Computed values

* intermetallic Y3Ni2Cu in P4/mmm, No. 123: PET-OMat-S (machine-learned potential) formation energy per atom -0.34 eV per atom
* cadmium zinc sulfide CdZn2S3 in P3m1, No. 156, under biaxial strain of +0.8% in the (11-20) plane: Stillinger-Weber (force field) mean atomic volume 21.6 Å³ per atom
* Ga2B2P3Sb in R3m, No. 160: PBEsol (remark: without LO-TO splitting) top zone-centre optical mode 746 cm-1
* strontium aluminum sulfide SrAl4S7 in C2/c, No. 15: HSE06 calculated band gap 3.87 eV
* Ti2PdTe3Se3 in R3, No. 146: HSE06 calculated band gap 0.36 eV
* ordered HfIn0.5Ga0.5 in P4/mmm, No. 123: PBEsol calculated band gap 0.00 eV
* intermetallic YZrPtPd in F-43m, No. 216: PBEsol compression modulus 136 GPa
* Zr2TiSSe5 in Cm, No. 8, under 0.5 GPa pressure: r²SCAN+D3(BJ) (remark: without LO-TO splitting) top zone-centre optical mode 319 cm-1
* PbRuTeO6 in P312, No. 149, under biaxial strain of +2% in the (0001) plane: SevenNet-0 (machine-learned potential) mean atomic volume 14.9 Å³ per atom
* SrAu2SiS3Se in P1, No. 1: PBEsol directional harmonic mean hole mass ⟨1/mh*⟩⁻¹ 0.420 m_0, polycrystalline shear modulus in the Voigt-Reuss-Hill approximation 9.34 GPa, VRH-averaged elastic modulus E 25.46 GPa, ν_VRH 0.363, longitudinal wave velocity of the polycrystalline aggregate 2.674 km s⁻¹
* intermetallic Hf2Pt2ZnHg in C2/m, No. 12, under biaxial strain of +0.8% in the (001) plane: r2SCAN mean atomic volume 18.0 Å³ per atom
* lanthanum copper tin sulfide LaCuSnS3 in P21/m, No. 11: PBEsol electron effective mass m* 1.16 m_0
* Mg3ZnSi2O8 in R-3m, No. 166: PBEsol+D3 (remark: doubtful: it includes the strain energy of another functional's geometry) formation energy per atom -2.68 eV per atom
* intermetallic HfZrMoRh in P4mm, No. 99, under 6 GPa pressure: mBEEF mean atomic volume 16.9 Å³ per atom
* GaAl2N3 in I4/mmm, -1.6% biaxial strain in the (001) plane: PBEsol strain energy per atom 6.720 meV per atom, mean in-plane stress σ∥ (positive = tensile) -7.900 GPa
* intermetallic CaLa2Li3 in P4/mmm, No. 123: HSE06 formation energy per atom 0.08 eV per atom
* intermetallic MgNiCuZn in F-43m, No. 216, under 10 GPa pressure: HSE06 mean atomic volume 12.3 Å³ per atom
* tetragonal SnTiO3 in P4mm: vdW-DF2 mean atomic volume 14.8 Å³ per atom
* monoclinic zinc molybdenum oxide: HSE06 calculated band gap 3.74 eV [experimental value: band gap = 3.22 eV (wolframite)]
* LuIrCoIn in F-43m: SevenNet-l3i5 (machine-learned potential) minimum optical phonon frequency ω_min at the Γ point (imaginary modes negative) 68.65 cm-1
* calcium magnesium telluride Ca2MgTe3 in P-3m1, No. 164: PBEsol compression modulus 43 GPa
* zinc tin sulfide ZnSnS2 in C2/m, No. 12: PBEsol minimum optical phonon frequency ω_min at the Γ point (imaginary modes negative) -114.7 cm-1
* Ge2Bi2S2Te3 in R3m, No. 160: r²SCAN+rVV10 electron effective mass m* 0.24 m_0
* Sr6Te4SSe in C2/m, No. 12: r²SCAN+D3(BJ)-ATM directional harmonic mean hole mass ⟨1/mh*⟩⁻¹ 0.418 m_0, energy relative to the composition-weighted average of Sr6S5Se and Sr6Te5Se in their C2/m forms 24.44 meV per atom